First-principles data

Formula & Symmetry & System & Method & Remark & Result & measured \\
\hline
molybdenum trioxide-II & P21/m, no. 11 & +1.5% uniaxial strain along [001] & r²SCAN+rVV10 & without LO-TO splitting & maximum zone-center phonon frequency (no LO-TO splitting) 1050 cm⁻¹ & unstrained MoO3 (Pnma): highest zone-centre phonon = 996 cm⁻¹ (298 K, b_u Mo-O1 stretch, infrared spectroscopy) \\
Zr2Ni2GaSb & I-42d & - & PBEsol & doubtful & hole effective mass mh* harmonically averaged over directions 0.730 m0 & - \\
CaZnGeS4 & I-4, no. 82 & - & vdW-DF-cx & - & hole effective mass mh* harmonically averaged over directions 0.699 m0 & - \\
Cu2ThSb2 & P-3m1 & on the lattice of Na2ThSb2 & r2SCAN & - & theoretical E_gap 0.47 eV & - \\
Al6P2AsSb3 & P3m1, no. 156 & - & SevenNet-l3i5 (machine-learned potential) & - & modulus of rigidity (Hill average) 26.49 GPa; modulus of elasticity (Hill average) 69.36 GPa; single-crystal elastic constant C11 96.43 GPa; single-crystal elastic constant C12 38.80 GPa; single-crystal elastic constant C13 41.30 GPa; single-crystal elastic constant C33 110.8 GPa & - \\
BaLaSi2Ge2 & P-3m1, no. 164 & on the lattice of BaLaAl2Ge2 & HSE06 & - & theoretical E_gap 0.00 eV & - \\
H2InI2Br3 & P1 & - & rVV10 & - & modulus of rigidity (Hill average) 4.71 GPa; modulus of elasticity (Hill average) 12.08 GPa; largest normal-mode wavenumber at the simulation cell's Brillouin-zone center 1977 cm⁻¹; ΔH_mix relative to H2InI5 (P1) and H2InBr5 (P1) 10.98 meV per atom; Hill-averaged Poisson ratio 0.282 & - \\
SrCaSb & I4/mmm & - & BEEF-vdW & doubtful: the gap is so narrow that the bands may be inverted & electron band mass 0.68 m0 & - \\